Simulation summary

Compound; Symmetry; System; Functional; Result
HfCoSi₂; Cmcm, #63; -; PBEsol; density of states within about 0.2 eV of the Fermi level 0.399 states/eV per atom
HfPd₄Au₄(100); I4/mmm, #139; film thickness 8.6 Å; PBEsol; density of states within about 0.2 eV of the Fermi level 0.363 states/eV per atom
Co₃Pd(100); I4/mmm, #139; film thickness 7.2 Å; r²SCAN+rVV10; "density of states within about 0.2 eV of the Fermi level 0.744 states/eV per atom; spin polarisation near the Fermi level -69.98 %; largest spin moment on one atom 2.132 μB"
CaLa2Ni4Ga2; C2/m; (010) surface, 6.2 Å film; PBEsol; density of states within about 0.2 eV of the Fermi level 0.821 states/eV per atom
Hf₂TiN₂(001); C2/m, #12; film thickness 5.6 Å; HSE06; density of states within about 0.2 eV of the Fermi level 0.449 states/eV per atom
HfPdNi; I4mm, #107; -; mBEEF; "density of states within about 0.2 eV of the Fermi level 0.679 states/eV per atom; mean Fermi velocity 3.674 10⁵ m/s"
CaCu₂In(001); Pmma, #51; film thickness 21.5 Å; PBEsol; density of states within about 0.2 eV of the Fermi level 0.519 states/eV per atom
Pd₄SiP(110); I4₁/amd, #141; film thickness 4.0 Å; MS-PBEl; density of states within about 0.2 eV of the Fermi level 0.504 states/eV per atom